DFT results

GGA-PBEsol predicts that Al₃GaN₃Sb (P3m1) has a theoretical bandgap energy of 0.00 eV. r²SCAN gives CoSi (R3̄m) an elastic stiffness c13 of 150.9 GPa, an elastic stiffness c33 of 357.7 GPa, an elastic stiffness c44 of 79.96 GPa, a maximum spin magnetic moment on a single atom of 0.918 Bohr magnetons, a polycrystalline Poisson's ratio ν (Hill average) of 0.325 and a longitudinal wave velocity of the polycrystalline aggregate of 6.983 km s⁻¹. HSEsol gives InLaOY₂ (P4/mmm) a N(E) within ~0.4 eV of EF of 0.566 states/eV per atom. r²SCAN predicts that La4Au2Ag3 (P-3m1) has a volume per atom of 25.8 Å3/atom. PET-OMAD-S (machine-learned potential) predicts that SnSr₃Te₄ (Pmm2) has a volume per atom of 35.0 Å3/atom. HSEsol predicts that the (001) surface of InTaO4 (C2/m) (13.2 Å film) has a theoretical smallest direct gap of 4.402 eV. LDA predicts that a neutral Se vacancy (site 2 of 3) in Pb4Sn2S3Se3 (Pmm2) (24-atom cell, from the pure elements) has a defect formation energy of 2.34 eV. revTPSS predicts that a neutral Zn-on-Hg antisite in HgMgTe₄Zn₂ (P3m1) (supercell size: 32 atoms, reference: pure elements) (remark: doubtful: it includes the strain energy of another functional's geometry) has a defect formation energy of -0.61 eV. r²SCAN gives a neutral missing Au atom (next to 10 Au) in Au₁₁CuSr (P1̄) (simulation box of 26 atoms) an average outward displacement of the defect's nearest neighbors of -0.117 Å and a largest atomic shift in the host crystal of 0.230 Å. GGA-PBEsol predicts that Ta at a substitutional site in hcp Y (1-in-36 replacement) has a N(E) within ~0.4 eV of EF of 1.598 states/eV per atom. TM predicts that a 2D form of Hf₃S₂Se₈Zr₂ (Cm) (2L) has a conduction band minimum below the vacuum level of 5.08 eV. rVV10 gives V substituting for Ga in GaS (R-3m) (1 in 14) a net spin magnetic moment per cell of 2 Bohr magnetons and a maximum spin magnetic moment on a single atom of 1.639 Bohr magnetons. r²SCAN predicts that In substituting for Ga (site 4 of 6) in Ga2PSb (P1) (1 in 12) has a substitutional energy of 0.29 eV. GGA-PBEsol gives Th2Zn17-type Co₁₇Y₂ a N(E) within ~0.4 eV of EF of 1.144 states/eV per atom, a spin polarization P close to the Fermi level of -62.80 % and a maximum spin magnetic moment on a single atom of 1.682 Bohr magnetons. HSE predicts that the PbTe₂ (100) surface (I4/mcm) (film thickness 10.3 Å) (remark: doubtful) has an ionization potential of 4.93 eV. GGA-PBEsol predicts that the neutral H interstitial in FePd₉Sn₂ (P4/mmm) (supercell size: 24 atoms, reference: pure elements) has a defect formation energy of -0.41 eV. HSE12 gives the AgCu₃ (110) surface (P4/mmm) (film thickness 7.6 Å) a theoretical bandgap energy of 0.00 eV. vdW-DF gives the (100) surface of ScMnPt2 (I4/mmm) (4.1 Å film) (remark: doubtful: it includes the strain energy of another functional's geometry) a surface formation energy of 1.51 J m-2. LDA gives Pb substituting for Hg in Hg₃Ta (Pm3̄m) (16.7% Pb substitution) a N(E) within ~0.4 eV of EF of 0.556 states/eV per atom. optB86b-vdW predicts that Te substituting for Sb (site 5 of 7) in Ga₅In₂Sb₇ (P1) (1-in-14 replacement) has a theoretical gap between the highest occupied and lowest unoccupied levels of 0.000 eV. HISS gives In substituting for Pd in MoPd₂ (I4/mmm) (1-in-18 replacement) a N(E) within ~0.4 eV of EF of 0.542 states/eV per atom. r²SCAN predicts that the AgCu₂Ni (112̄0) surface (R3̄m) (film thickness 7.9 Å) (remark: doubtful) has a surface formation energy of 1.40 J m-2. HSE predicts that MgZn3C4N8 (C2) (remark: doubtful) has an orientationally averaged effective hole mass (harmonic average) of 1.542 mₑ. r²SCAN predicts that the (10-11) surface of Mo6Ni7 (R-3m) (4.0 Å film) has an average nearest-neighbor distance of 2.361 Å, a slab thickness between the outermost nuclei of 3.182 Å and a shortest interatomic contact of 2.239 Å. HSE predicts that the AsCuFr (010) surface (C2/m) (film thickness 6.2 Å) has a conduction band minimum below the vacuum level of 2.86 eV. EAM (force field) gives Ag₄Cu₃Ni₂ (C2/m) a volume per atom of 14.5 Å3/atom. r²SCAN gives IrNi₉Pt₂ (P4/mmm) a N(E) within ~0.4 eV of EF of 1.131 states/eV per atom, a spin polarization P close to the Fermi level of -64.03 % and a maximum spin magnetic moment on a single atom of 0.923 Bohr magnetons. MACE-MPA-0 (machine-learned potential) gives AlIn₂Sc₅ (I4/mmm) (remark: doubtful: it relaxed to a cell whose proportions differ from the given one's by over 8%) an arithmetic mean of the Voigt and Reuss shear moduli of 36.47 GPa, a Young's modulus (Voigt–Reuss–Hill average) of 91.39 GPa, an elastic stiffness c11 of 98.92 GPa, an elastic stiffness c12 of 33.71 GPa, an elastic stiffness c13 of 51.98 GPa and an elastic stiffness c33 of 81.58 GPa. TM gives a 2D form of Bi₂Te₃ (Pnma) (number of layers: 1) a conduction band minimum below the vacuum level of 4.07 eV. Measurements on Bi2Te3 (R-3m) find an electron affinity of 5.2 eV. PBEsol+DMFT gives Fe₂Mg (P6₃/mmc) a highest long-lived on-site d-electron moment in the paramagnetic (PM) phase of 1.742 Bohr magnetons and a maximum equal-time d-shell moment of 2.319 Bohr magnetons. GGA-PBEsol predicts that Cd₅HgS₃SeTe₂ (Cm) (remark: doubtful: the gap is so narrow that the bands may be inverted) has an orientationally averaged effective hole mass (harmonic average) of 0.126 mₑ. MS-B86bl gives O substituting for N (next to 3 Nb and 3 Ta) in HfTaNb4N6 (P-6m2) (1 in 24) a N(E) within ~0.4 eV of EF of 0.197 states/eV per atom.